formula & system & functional & remark & result \\
\hline
the gas-phase reaction MoO2Br2 + Si(NH2)(OSiH3)3 → MoO2(NH2)Br + SiBr(OSiH3)3 & second reactant: a molecular model of an amino group on oxide; surface modeled: silicon oxynitride & PW6B95-D3(BJ)//ωB97X-D3(BJ) & not checked against measurements; the saddle lies below the separated products; another of the model's groups binds in the highest saddle, which may lie too low & activation enthalpy at 298 K (from separated reactants, singlet path) 9.9 kJ/mol \\
gas-phase oxidative-addition pathway from IrCl(CO)$_2$ + H$_2$O to IrH(OH)Cl(CO)$_2$ & - & r2SCAN-D4//ωB97X-D3(BJ) & the same calculation in ωB97M-V missed its lab check on activation energies & activation enthalpy at 298 K (from separated reactants, singlet path) 13.2 kJ/mol \\
gas-phase reaction Zr(NMe2)4 → ZrH(NMe2)3 + MeN=CH2 & - & ωB97M(2)//PBE0-D3(BJ) & not checked against measurements; the saddle lies below the separated products & activation enthalpy at 298 K (one step) 168.4 kJ/mol \\
the gas-phase reaction Al(CH3)3 + cyclo[OSiH2OSiH2] → Al(OSiH2OSiH2CH3)(CH3)2 & second reactant: a molecular model of a siloxane ring of two Si; surface modeled: silica & r2SCAN-D4//ωB97X-D3(BJ) & not checked against measurements & activation enthalpy at 298 K (from separated reactants, singlet path) -64.9 kJ/mol \\
gas-phase reaction In(OiPr)3 + H2S → In(OiPr)2(SH) + iPrOH & - & ωB97M(2)//PBE0-D3(BJ) & not checked against measurements; the reactants first form a complex; the barrier from the reactants' complex may be much higher & activation enthalpy at 298 K (one step, from separated reactants) -40.1 kJ/mol \\
gas-phase reaction ZnMe(iBu) → ZnHMe + Me2C=CH2 & - & PBE0-D3(BJ) & not checked against measurements & activation enthalpy at 298 K (one step) 172.5 kJ/mol; activation entropy at 298 K and 1 bar (one step) -10 J/(mol K) \\
gas-phase reaction Al(tBu)3 + H2O → Al(tBu)2(OH) + isobutane & - & ωB97M-V//PBE0-D3(BJ) & not checked against measurements; the reactants first form a complex; the barrier from the reactants' complex may be much higher & activation enthalpy at 298 K (one step, from separated reactants) -20.4 kJ/mol; Gibbs energy of activation at 298 K and 1 bar (one step, from separated reactants) 28 kJ/mol; Gibbs energy of activation at 500 K and 1 bar (one step, from separated reactants) 59 kJ/mol; Gibbs energy of activation at 700 K and 1 bar (one step, from separated reactants) 91 kJ/mol \\
homogeneous gas-phase silylation step Al(CH$_3$)$_2$Cl + Si$_2$H$_6$ → Al(SiH$_3$)(CH$_3$)$_2$ + SiH$_3$Cl & - & CCSD(T)//ωB97X-D3(BJ) & not checked against measurements & activation enthalpy at 298 K (from separated reactants, singlet path) 152.7 kJ/mol \\
gas-phase reaction Hf(CH3O)(MeCp)2(CH3) + Si(NH2)4 → Hf(NHSi(NH2)3)(CH3O)(MeCp)2 + CH4 & second reactant: a molecular model of an amino group; surface modeled: silicon nitride & PW6B95-D3(BJ)//ωB97X-D3(BJ) & not checked against measurements & activation enthalpy at 298 K (from separated reactants, singlet path) 67.4 kJ/mol \\
gas-phase reaction WCl5 + HOSiH2OSiH2OH → W(OSiH2OSiH2OH)Cl4 + HCl & second reactant: a molecular model of a pair of neighbouring silanols; surface modeled: silica & ωB97M-V//ωB97X-D3(BJ) & not checked against measurements; a proton relay through the neighboring OH wasn't searched, and can be far lower; strong spin-orbit coupling is left out & activation enthalpy at 298 K (from separated reactants, doublet path) -21.5 kJ/mol \\
gas-phase reaction Zn(OMe)2 + NH3 → Zn(NH2)(OMe) + MeOH & - & r2SCAN-D4//PBE0-D3(BJ) & not checked against measurements; the saddle lies below the separated products; the reactants first form a complex; the barrier from the reactants' complex may be much higher & activation enthalpy at 298 K (one step, from separated reactants) -17.5 kJ/mol \\
gas-phase reaction ZnH(OiPr) → ZnH(OH) + propene & - & r2SCAN-D4//PBE0-D3(BJ) & not checked against measurements & activation enthalpy at 298 K (one step) 235.8 kJ/mol \\
the gas-phase reaction CuEt → CuH + C2H4 & - & PBE0-D3(BJ) & not checked against measurements & activation enthalpy at 298 K (one step) 175.3 kJ/mol; activation entropy at 298 K and 1 bar (one step) -11 J/(mol K) \\
the gas-phase oxidative addition Ir(acac)(cod) + H2 → IrH2(acac)(cod) & acac: acetylacetonate, cod: 1,5-cyclooctadiene & PBE0-D3(BJ)//ωB97X-D3(BJ) & the same calculation in ωB97M-V missed its lab check on activation energies & activation enthalpy at 298 K (from separated reactants, singlet path) 47.7 kJ/mol \\
gas-phase reaction ZrCl3(NEtMe) → ZrHCl3 + MeN=CHMe & - & ωB97M-V//PBE0-D3(BJ) & not checked against measurements; the saddle lies below the separated products & activation enthalpy at 298 K (one step) 165.5 kJ/mol; Gibbs energy of activation at 298 K and 1 bar (one step) 169 kJ/mol; Gibbs energy of activation at 500 K and 1 bar (one step) 170 kJ/mol; Gibbs energy of activation at 700 K and 1 bar (one step) 171 kJ/mol \\
bimolecular oxidative-addition reaction between CuCl(g) and HCl(g) producing CuHCl2(g) & - & ωB97M-V//ωB97X-D3(BJ) & this method missed its lab check on activation energies & activation enthalpy at 298 K (from separated reactants, triplet path) 251.6 kJ/mol \\